Simulation summary

| compound | symmetry | system | method | density of states within about 0.2 eV of the Fermi level [states/eV per atom] | energy relative to the unstrained cell [meV/atom] | mean in-plane stress, positive in tension [GPa] |
|---|---|---|---|---|---|---|
| yttrium hydride YH3 | Fm-3m, no. 225 | -1.2% biaxial strain in the (001) plane | GGA-PBEsol | 0.081 | 0.011 | -0.204 |